First-principles data

CaO3 (calcium oxide) (space group Aea2, No. 41); HSE06; net magnetic moment μ 0.0 μ_B/atom
HfTa3C4 (hafnium tantalum carbide) (space group Pm-3m, No. 221); r2SCAN; net magnetic moment μ 0.0 μ_B/atom
Sr5Fe5O14 (strontium iron oxide) (space group C2/m, No. 12); r2SCAN; net magnetic moment μ 0.0 μ_B/atom
B2O6SrZr (space group R-3, No. 148); HSE06; net magnetic moment μ 0.0 μ_B/atom
HgCd4Te5 (mercury cadmium telluride) (space group I-4m2, No. 119); r²SCAN+rVV10; net magnetic moment μ 0.0 μ_B/atom
hexagonal GeSb4Te7; r²SCAN+rVV10; net magnetic moment μ 0.0 μ_B/atom
intermetallic YIrCd2 (space group Cmcm, No. 63); r2SCAN; net magnetic moment μ 0.0 μ_B/atom
Ca5CuO6 (calcium copper oxide) (space group C2/m, No. 12); r²SCAN+U; net magnetic moment μ 0.0 μ_B/atom
Y3AlN (yttrium aluminum nitride) (space group Pm-3m, No. 221); r²SCAN+rVV10; net magnetic moment μ 0.0 μ_B/atom
KBiO2 (potassium bismuth oxide) (space group C2/c, No. 15); r2SCAN; net magnetic moment μ 0.0 μ_B/atom
wurtzite-derived Mg2N3Sb; HSE06; net magnetic moment μ 0.0 μ_B/atom
MnTaO4 (space group P-1); r²SCANh; net magnetic moment μ 0.0 μ_B/atom
Ag2CuSbTe4 (space group I-42m, No. 121); r2SCAN; net magnetic moment μ 0.0 μ_B/atom
CuNbS2 (space group P63mc); r2SCAN; net magnetic moment μ 0.0 μ_B/atom
tetragonal Ruddlesden–Popper Ca3Mn2O7; r2SCAN; net magnetic moment μ 0.0 μ_B/atom
INdS (space group R-3m, No. 166); r²SCAN+rVV10 (remark: 4f moments left out); net magnetic moment μ 0.0 μ_B/atom